Simulation summary

At the HSE06-D3(BJ)//r2SCAN+rVV10 with a ωB97M-V cluster correction level, the etch step (*O)3GeF + HF(g) + H2O(g) → (*O)2GeF2 + *OH + H2O(g) (HF breaking the Ge-O back bond, with H2O as the proton's relay; Ge in place of the reacting Si atom) on α-cristobalite SiO2(101) with 4.9 single silanols per nm² (1.63 nm² cell) (remark: not checked against measurements) shows a co-adsorption energy of the two reactant molecules (negative if bound) of -1.26 eV and a reaction energy before product desorption (relative to isolated reactants) of -0.46 eV.